DFT-HSE06 gives ZrIrCu in Cmcm, orthorhombic a Debye temperature Θ_D from the average sound velocity of 298.3 K. PET-MAD-S 1.6 (machine-learned potential) predicts that La3ZnCd2 in P4/mmm, tetragonal has a stiffness matrix element C44 of 21.05 GPa, a Poisson's ratio (Voigt–Reuss–Hill average) of 0.397, a polycrystalline longitudinal elastic wave velocity v_l of 2.933 km/s, a v_t (polycrystal) of 1.211 km/s and a Debye temperature Θ_D from the average sound velocity of 133.2 K. DFT-HSE06 predicts that Ra2CdSeO6 in Fm-3m (on the lattice of Ra2ZnSeO6) has a theoretical lowest direct bandgap of 1.938 eV. optPBE-vdW gives Ta2Rh2In in I4/mmm, tetragonal an atomic volume of 17.4 A^3/atom. rVV10 predicts that ReVS3Te in P3m1, trigonal (remark: without LO-TO splitting) has a maximum zone-center phonon frequency (no LO-TO splitting) of 375 cm-1. DFT-HSE06 gives Pd2In3 in P-3m1, trigonal ((0001) in-plane biaxial strain of -2.4%) a mean density of states in a window of roughly ±0.2 eV centred on E_F of 0.237 states/eV per atom. DD-RSH-CAM predicts that ZrSeS4 in P2/m, monoclinic has a theoretical lowest direct bandgap of 1.594 eV. r²SCAN0 gives RbNa2AuO2 in Pnnm, orthorhombic a theoretical lowest direct bandgap of 4.463 eV. BEEF-vdW predicts that BeMgZn2S4 in P-42m, tetragonal has a m_e* of 0.24 m₀. Stillinger-Weber (force field) predicts that HgZn2S2Te in P3m1 has an atomic volume of 24.1 A^3/atom. PET-OMAD-S (machine-learned potential) gives Ti6Nb2PdPt3 in I4mm (remark: doubtful: the cell and its end members may not have kept one structure) a ΔH_mix relative to Ti3NbPd2 (P4/mmm) and Ti3NbPt2 (P4/mmm) of -4.691 meV per atom. DFT (LDA) gives MgCd4O5 in I4/m, tetragonal ((100) in-plane biaxial strain of +2%) a mean density of states in a window of roughly ±0.2 eV centred on E_F of 0.116 states/eV per atom. DFT-PBEsol gives MgSn5 in P-62m, hexagonal (+1.5% uniaxial deformation along [0001]) a mean density of states in a window of roughly ±0.2 eV centred on E_F of 0.500 states/eV per atom and an axial stress under uniaxial loading (tensile positive) of 1.047 GPa. PET-OMat-S (machine-learned potential) predicts that RbH2SI in Pmma, orthorhombic has an atomic volume of 34.8 A^3/atom. DFT-HSE06 predicts that Ag4Al3 in Immm (+1% biaxial strain in the (001) plane) has a mean density of states in a window of roughly ±0.2 eV centred on E_F of 0.239 states/eV per atom, a strain energy of 1.266 meV per atom and a ⟨σ_∥⟩ (tension positive) of 1.123 GPa. rVV10 gives ZrS2 in C2/m, monoclinic an ω_max(Γ) of the simulation cell of 332.6 cm-1.